Calculated properties

NiSn₄Sr (#63)
functional: r²SCAN
N(EF) including spin-orbit coupling: 0.49 per eV per atom

BiCoLaSn₂ (#123)
functional: r²SCAN+rVV10
N(EF) including spin-orbit coupling: 0.60 per eV per atom

HfIrRhSn (#119)
functional: r²SCAN
N(EF) including spin-orbit coupling: 0.15 per eV per atom

AlAuPd (#63)
functional: r²SCAN
N(EF) including spin-orbit coupling: 0.27 per eV per atom

SnNb5Se8 (C2/m)
functional: r²SCAN
N(EF) including spin-orbit coupling: 0.37 per eV per atom

Li₅Pt₂Si (#115)
functional: r²SCAN
N(EF) including spin-orbit coupling: 0.26 per eV per atom
cohesive energy with SOC: 3.44 eV/atom

Co₃Rh₃W₂ (#38)
functional: r²SCAN
N(EF) including spin-orbit coupling: 0.69 per eV per atom
cohesive energy with SOC: 5.67 eV/atom

MnPt₆Ti₅ (#71)
functional: r²SCAN
N(EF) including spin-orbit coupling: 0.55 per eV per atom
cohesive energy with SOC: 5.71 eV/atom

La₂LiTe₄ (#11)
functional: r²SCAN+rVV10
N(EF) including spin-orbit coupling: 0.11 per eV per atom

Ca₄Pb₃Tl (#123)
functional: r²SCAN
N(EF) including spin-orbit coupling: 0.40 per eV per atom

Ba₄Ga₃Pt (#25)
functional: r²SCAN
N(EF) including spin-orbit coupling: 0.95 per eV per atom

AgBiSr₂ (#123)
functional: r²SCAN+rVV10
N(EF) including spin-orbit coupling: 0.32 per eV per atom

La2NiPd3Sb4 (P-4m2)
functional: r²SCAN
N(EF) including spin-orbit coupling: 0.40 per eV per atom

C₃SbZr₄ (#194)
functional: r²SCAN
N(EF) including spin-orbit coupling: 0.24 per eV per atom

Ag₃Sb₃ScSe₈ (#166)
functional: r²SCAN
N(EF) including spin-orbit coupling: 0.26 per eV per atom

Au₆InSb (#139)
functional: r²SCAN
N(EF) including spin-orbit coupling: 0.28 per eV per atom